Q: What does rev-vdW-DF2 give for an adsorbed tantalum cluster of 3 atoms on single-layer WSe$_2$ (unreacted with the surface) (remark: the same calculation in r2SCAN+rVV10 missed its lab check)?
A: The energy of the heaped or upright form less the flat-lying form is 0.72 eV.

Q: What does LDA on r2SCAN+rVV10 geometries give for a (001)-oriented polar orthorhombic Hf$_{0.5}$Zr$_{0.5}$O$_2$ film (space group Pca2_1) between two short-circuited IrAl(110) electrodes (8 cation planes thick, ordered alloy, CsCl-type IrAl strained to fit the film, abrupt single-domain model, polarization counted from cubic fluorite, polarized from bottom to top, with one O moved from the film's outermost layer into the electrode at the bottom interface, one per 79 Å², neutral cell) (remark: not checked against measurements; an unfinished lab check has two electrodes in the wrong order)?
A: The film-to-electrode O transfer energy ΔE is 2.60 eV.

Q: What does rev-vdW-DF2//r2SCAN+rVV10 give for Sn(NMe2)4 adsorbed on amorphous SiO2 with 4.1 Si-CH3 per nm² (coverage 0.69 per nm², intact) (remark: not checked against measurements; one small patch, and a learned potential made the glass)?
A: The adsorption energy (negative if bound) is -0.73 eV.

Task: estimate the CCSD(T)//ωB97X-D3(BJ) result for the gas-phase dissociative ionization e⁻ + HfMeCl → HfMe + Cl⁺ + 2 e⁻ (remark: not checked against measurements; spin-contaminated).
Answer: thermochemical threshold E$_{th}$(0 K) 18.03 eV

Q: What does HSE06 give for a Si atom (bonded to 1 O at 1.67 Å and 3 Si at 2.32 to 2.38 Å; 5.4 Å from the defect's centre; 0.8 Å into the Si from the interface) at interstitial H (charge +1; 1.2 Å into the amorphous SiO2 from the interface) in a stack of SiO$_2$ on (111)-oriented Si (remark: one small model of the interface; a lower structure may be missing)?
A: The q$_{IAO}$(Si) in the ground state is 0.59 e.

Task: estimate the PBEsol on rescaled r2SCAN geometries result for a self-supporting film (orientation (10$\bar{1}$0), thickness 0.84 nm) of molybdenum phosphide [P$\bar{6}$m2] ([1$\bar{2}$10] transport at 300 K, asymmetrically terminated film of 6 atomic planes, P-terminated top side decorated with ordered N adatoms at an areal density of 9.7 nm⁻²) (remark: not checked against measurements).
Answer: ballistic conductance per unit width at E − E$_F$ = -0.2 eV 6.77 G₀/nm, ballistic conductance per unit width at E − E$_F$ = -0.1 eV 5.69 G₀/nm, ballistic conductance per unit width at E − E$_F$ = +0.1 eV 5.80 G₀/nm and ballistic conductance per unit width at E − E$_F$ = +0.2 eV 5.78 G₀/nm

Task: estimate the rev-vdW-DF2 result for Nb$_2$Al [P4$_2$/mnm].
Answer: maximum phonon frequency without LO-TO splitting 385 cm⁻¹, zero-point energy 0.038 eV per atom and vibrational entropy S$_{vib}$(298 K), per mol f.u. 85.6 J/(mol K)

Task: estimate the rev-vdW-DF2//r2SCAN+rVV10 result for the removal of one surface atom as H2O(g) on HCl-treated amorphous HfO$_2$ with 3.3 HCl/nm² adsorbed on a surface that started with 6.7 OH/nm² (1.20 nm² supercell) (remark: not checked against measurements; a rebuilt layer, which a real surface needn't reach; an upper bound; one patch of a glass that a learned potential made).
Answer: removal energy of the most easily removed site found, with surface species providing any ligands 0.88 eV

Q: What does r2SCAN+rVV10 give for the point defect $\mathrm{Si_{Al}}$ in cubic aluminum antimonide (remark: this charge state isn't settled)?
A: The minimum Si–Sb interatomic distance in charge state 0 is 2.65 Å, the displacement of Si from the lattice site in charge state 0 is 0.10 Å, the minimum Si–Sb interatomic distance in charge state -1 is 2.66 Å and the displacement of Si from the lattice site in charge state -1 is 1.75 Å.

Task: estimate the LAK ΔSCF on r2SCAN geometries result for a Ti atom (bonded to 5 N at 2.03 to 2.19 Å and 1 O at 2.18 Å; in the electrode's outer plane) in a stack of TiN(001)/a-Al$_2$O$_3$/TiN(001) stack (remark: atoms' shifts narrowly missed their lab check; one small model of the interface; the stack has a lower, rebuilt form).
Answer: Ti 2p3/2 binding energy relative to the Fermi level, calibrated to one measured line 455.26 eV and Ti 2p binding energy shift relative to the average peak position in the electrode interior 0.21 eV

Q: What does r2SCAN-D4//ωB97X-D3(BJ) give for the gas-phase dissociation Sn(OtBu) → Sn + OtBu (remark: not checked against measurements; an atom's spin-orbit lowering may be too small)?
A: The bond dissociation energy at 0 K is 3.17 eV.

Task: estimate the HSE06 + transition-state theory with a kT/h prefactor result for a Si dangling bond (backed by two C and one N) near the interface of nitrided SiO2 on 4H-SiC(11-20) (0.6 Å into the 4H-SiC from interface 1, total charge 0, reaction: Si-H + NH3 → Si-NH2 + H2) (remark: one path at one site in one model; a lower spin state wasn't relaxed; not checked against measurements).
Answer: order of magnitude, log10(k/s⁻¹), of the forward rate with zero-point vibrational energy correction at 125 °C -32.8, order of magnitude, log10(k/s⁻¹), of the forward rate with zero-point vibrational energy correction at 400 °C -13.9, log10(k$_{reverse}$ [s⁻¹]) at 125 °C, incl. ZPE -43.1 and log10(k$_{reverse}$ [s⁻¹]) at 400 °C, incl. ZPE -20.0